First-principles data

At the HSE06 level, the (10-10) face of VLaN₂ (P3₁21) (11.2 Å slab) shows a density of states within about 0.2 eV of the Fermi level of 0.221 states/eV per atom, a spin polarisation near the Fermi level of 44.51 % and a largest spin moment on one atom of 1.133 μB. At the PBEsol level, the (110) face of W₂TaTi (F-43m) (4.5 Å slab) shows a density of states within about 0.2 eV of the Fermi level of 1.374 states/eV per atom. At the MGGAC level, AgPd₂Sc₄ (R-3m) shows a density of states within about 0.2 eV of the Fermi level of 0.762 states/eV per atom. At the r2SCAN level, the (010) surface of Mg4La2PtAg (Amm2) (11.0 Å film) shows a density of states within about 0.2 eV of the Fermi level of 0.666 states/eV per atom.